Computed values

Mg2TeSe [P3m1], start: r²SCAN | G0W0 from r²SCAN | least direct gap by G0W0 from r2SCAN: 3.55 eV | excess of the least direct gap over the band gap by G0W0 from r2SCAN: 0.00 eV
NiLaP2 [Pnma] | r²SCAN | volume: 18.7 Å³ per atom
Ge2Si2IBr [P3m1], temperature: 300, bands: hse06, carriers: electrons, doping: 19 | perturbation theory (r²SCAN) | electronic permittivity, as AMSET was given it: 7.9
MnSi3P5 [P1] | r²SCAN | volume: 15.8 Å³ per atom
Ga3Co8Mn4Sc [Pm-3m] | r²SCAN | bulk modulus: 139 GPa
Y4BS3 [Cmmm], (100) surface | PBEsol | surface energy: 0.88 J/m²
PF3 [Cm] | r²SCAN+rVV10 | net moment: 0.00 μB per atom
CaLaAg2O4 [P4/mmm], wavelength: 633, thickness: 10 | PBEsol | least plasma energy over polarisations: 0.89 eV | ratio of the second-greatest to the greatest of the three principal plasma energies: 1 | width of the clear window above the lowest plasmon: 0.48 eV | reflectance at 633 nm: 10 % | plasmonic quality −ε1/ε2 at 633 nm: 0.00 | lightness L*: 44
pyrite-type MgTe2 [Pa-3], gap: own, wavelength: 1550, thickness: 500 | r²SCAN | calculated height of the onset of absorption above the band gap: 0.55 eV | calculated Kane energy of the transition across the least direct gap: 0.00 eV | refractive index at 1550 nm: 2.98 | birefringence at 1550 nm: 0.000
Rb2In2TeS3 [Fmm2] | HSE06 | calculated band gap: 2.91 eV
trirutile iron(III) tellurate | r²SCAN+U | bulk modulus: 203 GPa
SrTiB2O6 [R-3] | r²SCAN | bulk modulus: 120 GPa
orthorhombic lanthanum indium oxide [Pnma], wavelength: 193, thickness: 2000, diameter: 80, bias: 5, gap: HSE06, bands: semilocal | AMSET (on r²SCAN's bands) | mobility of electrons in the photodiode: 50.0 cm²/(V s) | mobility of holes in the photodiode: 10.8 cm²/(V s)
CrMo2B6P12(11-23) [P-62m], without spin polarization | r²SCAN (remark: may be polar) | surface energy: 1.78 J/m²
AlBe4AsSe4 [I-4], temperature: 300, grain: 20 | r²SCAN | lattice thermal conductivity in its best direction at 300 K by the Boltzmann equation in r2SCAN: 42.08 W/(m K) | mean lattice thermal conductivity with one isotope of each element at 300 K by the Boltzmann equation in r2SCAN: 49.84 W/(m K) | share of the heat-carrying phonons' scattering that is by four-phonon collisions at 300 K by the Boltzmann equation in r2SCAN: 6.1 % | free path beyond which half of the heat is carried at 300 K by the Boltzmann equation in r2SCAN: 139.7 nm | lattice thermal conductivity along a at 300 K by the Boltzmann equation in r2SCAN: 39.85 W/(m K) | lattice thermal conductivity along b at 300 K by the Boltzmann equation in r2SCAN: 39.85 W/(m K)
Sn2Rb2O3(0001) [R-3m] | r²SCAN (remark: may be polar) | surface energy: 0.46 J/m²
Eu2BN2Br [R-3m] | Boltzmann equation in the hybrid HSE06 | share of the lattice thermal conductivity that is tunnelling between modes at 300 K by the Boltzmann equation in HSE06: 2.05 % | mean width of the phonons, as a share of their frequency, at 300 K by the Boltzmann equation in HSE06: 1.73 %
Nb6Mg3O11(10-10) [P-3m1] | r²SCAN+rVV10 | surface energy: 1.98 J/m²
NaSbSeS [Cc] | r²SCAN+rVV10 | net moment: 0.00 μB per atom
Cu2YGdO4 [R-3m], temperature: 300 | Boltzmann equation in the hybrid HSE06 (remark: without scattering by spins) | mean lattice thermal conductivity at 300 K by the Boltzmann equation in HSE06: 22.08 W/(m K) | lattice thermal conductivity in HSE06 at 300 K in the worst direction: 17.1 W/(m K) | ratio of the best direction's lattice thermal conductivity to the worst's at 300 K by the Boltzmann equation in HSE06: 1.87
Al2Zn2Y3Ge4As [R3m] | r²SCAN | shear modulus: 50 GPa | Young's modulus: 124 GPa
GaAl3As4 [P63mc], (11-20) surface | r²SCAN+rVV10 | surface energy: 0.92 J/m²
skutterudite iridium triarsenide | r²SCAN | net moment: 0.00 μB per atom
RbKZn3Te4 [Ima2] | Meep, on r²SCAN+rVV10 with the gap of HSE06 | wire-grid extinction ratio at 248 nm: 46.0 dB | wire-grid transmittance at 248 nm: 38 %